First-principles data

We ran DFT-r2SCAN on a freestanding 3.05 nm thick membrane with (10-10) surface orientation, made of hexagonal tantalum nitride (space group #187) (24 at. layers, dissimilar faces, top Ta-term., T = 300 K, I ∥ [0001], atomic-sphere-projected) and found that its proportion of the total ballistic conductance G_bal in atomic plane 7 from the top (a plane of tantalum) is 2.0 %, its proportion of the total ballistic conductance G_bal in atomic plane 8 from the top (a plane of nitrogen) is 0.3 %, its proportion of the total ballistic conductance G_bal in atomic plane 9 from the top (a plane of tantalum) is 1.8 %, its proportion of the total ballistic conductance G_bal in atomic plane 10 from the top (a plane of nitrogen) is 0.2 %, its proportion of the total ballistic conductance G_bal in atomic plane 11 from the top (a plane of tantalum) is 1.4 % and its proportion of the total ballistic conductance G_bal in atomic plane 12 from the top (a plane of nitrogen) is 0.2 %.